Simulation summary

YF3(010) slab, reaction Y* + 3 F* + Hhfac(g) → Y vacancy + YF2(hfac)(g) + HF(g) at a top Y atom (originally bonded to 8 F), 1.66 nm² supercell
functional: RPBE//r2SCAN+rVV10
remark: r2SCAN+rVV10 missed its lab check on which materials etch
overall reaction energy per atom removed: 2.92 eV